When an O atom (bonded to 2 In and 1 Ga; to 3 In and 1 Ga without the defect; 3.59 Å from the defect) at interstitial H (charge -1; as a hydroxyl; nearest metals Ga at 2.5 Å, Ga at 2.7 Å, In at 2.7 Å, Zn at 2.7 Å and Ga at 2.8 Å) in glassy InGaZnO₄ is calculated with LAK on r2SCAN geometries (remark: such values missed their lab check; a learned potential made the glass; it may ionize in a larger cell; metals trap two of the electrons, and in HSE06 such forms are almost never as stable as charge +1; includes a lasting rearrangement of the glass), the quadrupole coupling C_Q of ¹⁷O is 4.54 MHz.